## decomposition of surface-bound N2O to surface-bound NO and N on Ru(0001) with 2.0 coadsorbed CH2CHCHCH2 per nm², surface cell area 1.02 nm²
r²SCAN+rVV10//rev-vdW-DF2 results
remark: not checked against measurements
surface reaction energy ΔE, each adsorbate in its own cell: -2.09 eV

## hydroxyl-terminated β-Ga2O3(010), 5.8 terminal OH and 5.8 bridging OH per nm², reaction O-H* + SnBr4 → O-SnBr3* + HBr (first ligand exchange), 1.37 nm² surface cell
r²SCAN+rVV10 results
remark: this method missed its lab check on barriers; a higher saddle may lie on the way; a lower path may exist; the path ends above the lowest product, and the step's own rise may be far lower
Ea,overall incl. desorption (largest energy increase from any state to a later one): 1.68 eV

## cubic indium(III) phosphide in F-43m, (Sn_In + H_i) complex, 0 charge state, C_3v configuration
PBEsol at r²SCAN's lattice results
length of the H–P bond at the defect center in a supercell of 64 lattice sites with single-k-point sampling: 1.467 Å

## gas-phase oxygen transfer Ir(Me-amd)(CO) + N2O → IrO(Me-amd)(CO) + N2, Me-amd: N,N'-dimethylacetamidinate
PW6B95-D3(BJ)//ωB97X-D3(BJ) results
remark: the same calculation in ωB97M-V missed its lab check on activation energies; strong spin-orbit coupling is left out; a far lower saddle may exist
ΔH‡(298 K) relative to separated reactants on the triplet surface: 55.8 kJ/mol

## amorphous indium-zinc oxide (1:3 In:Zn), Zn atom (bonded to 3 O; to 4 O without the defect; 2.26 Å from the defect) at an O vacancy holding one H (charge -1; as H on metal; the missing O was bonded to 1 In and 3 Zn; nearest metals Zn at 1.5 Å, Zn at 1.9 Å, In at 2.2 Å, Zn at 2.7 Å and Zn at 2.9 Å)
LAK on r²SCAN geometries results
remark: such values missed their lab check; a learned potential made the glass; it may ionize in a larger cell; metals trap two of the electrons, and in HSE06 such forms are almost never as stable as charge +1
⁶⁷Zn NQCC (C_Q): 46.0 MHz

## monoclinic HfO2 in P21/c, Ca on Hf's site next to Si on Hf's site, charge -1, spin 1/2, about C1 symmetry, nucleus: O with 1 O at 2.10 Å and 3 Hf at 2.10 to 2.15 Å, 2.1 Å from the atom with the most spin
r²SCAN on HSE06 geometries results
remark: this charge is never the stable one; in a test radical the isotropic part was over 25% off the all-electron value
a_iso(¹⁷O): -99.2 MHz
anisotropic ¹⁷O hyperfine coupling constant b (A∥ = a + 2b): -76.2 MHz

## Ge–O bond cleavage in Ge(OH)3-OSiH3 (a cluster model of SiGe oxide) by aqueous OH⁻, 1 further explicit water, etchant at 1 mol/L, associative path
LC-ωPBE-D3(BJ)/SMD//B3LYP-D4 results
remark: this method missed its lab check; the change with temperature is unreliable; with so few waters the barrier may be far off
lg(k/s⁻¹) per bond from Eyring theory at 80 °C and c(etchant) = 1 mol/L: 7.9

## Al3InP4 in P-43m, Hf_Al center, alloy with ordered site occupancies
DFT-HSE06 results
remark: a further charge may be stable; this method missed its lab check
maximum stable charge state: 1 e
minimum stable charge state: 0.00 e